Calculated properties

When the band of the N-H stretch of NH bonded to Hf and N (one mode per cell) at the reacting site after the step O-HfCl3* + N2H4 → O-HfCl2(NHNH2)* + HCl (earlier: HfCl4 binds at O-H and loses Cl as HCl) on hydroxylated α-cristobalite SiO2(101) (single silanols, 4.9 OH/nm²) (1.6 nm² cell) is calculated with r2SCAN+rVV10 (remark: the product may have lower forms), the mean length of the bonds involved in the stretch is 1.015 Å and the Cartesian harmonic force constant k coupling the two atoms along their bond is 41.5 eV/Å².
When the band of the Si-H stretch of SiH bonded to Cl and two Si (one mode per cell) at the reacting site before the step Cl* + H* → HCl(g) (with both atoms from the first of two neighbouring top atoms that aren't dimerised (SiH-Cl and GeH-H); each site atom also has an outer H) on otherwise H-covered Si(001)-2×1 (2.4 nm² cell) is calculated with rev-vdW-DF2, the mean length of the bonds involved in the stretch is 1.503 Å.
We ran r2SCAN+rVV10 on the band of the free N-H stretch of weakly hydrogen-bonded NH2 bonded to Hf and Si (one mode per cell) at the reacting site before the step N-HfCl3* + NH3 → N-HfCl2(NH2)* + HCl (earlier: HfCl4 binds at N-H and loses Cl as HCl) on β-Si3N4(0001) with 6.0 NH2 and 6.0 NH per nm² (1.5 nm² cell) and found that its mean length of the bonds involved in the stretch is 1.017 Å and its Cartesian harmonic force constant k coupling the two atoms along their bond is 39.4 eV/Å².